## β-gallia in C2/m, #12, vacancy–N complex (V_O–N_O), charge +2, spin 1/2, on the O site with 4 Ga at a mean 2.01 Å and the O site with 3 Ga at a mean 1.87 Å, about C1 symmetry, nucleus: Ga with 6 O at 1.92 to 2.09 Å, 3.43 Å from the atom with the most spin
DD-PBE0 on HSE06 geometries results
remark: the isotropic part lacks core polarization
gallium-69 contact hyperfine constant: -5.99 MHz
⁶⁹Ga anisotropic hyperfine parameter b (A∥ = a + 2b): 0.39 MHz

## alpha-gallium(III) nitride, antisite Ga on the N sublattice, charge +3, spin 1/2, about Cs symmetry, nucleus: Ga with 3 N at 1.88 to 1.93 Å and 1 Ga at 2.38 Å, 2.38 Å from the atom with the most spin
PBEsol on HSE06 geometries results
remark: this charge is never the stable one; the isotropic part lacks core polarization
gallium-69 contact hyperfine constant: 124 MHz
⁶⁹Ga anisotropic hyperfine parameter b (A∥ = a + 2b): 40.1 MHz

## IGZO (InGaZnO4) in P2/m, #10, Zn–Zn complex (Zn_Ga–Zn_Ga), Ga and Zn ordered in rows, charge +1, spin 3/2, about Cs symmetry, nucleus: Ga with 5 O at 1.84 to 2.15 Å, 3.97 Å from the atom with the most spin, mean of 2 alike
DD-PBE0 on HSE06 geometries results
remark: the isotropic part lacks core polarization
gallium-69 contact hyperfine constant: -22.6 MHz
⁶⁹Ga anisotropic hyperfine parameter b (A∥ = a + 2b): 0.38 MHz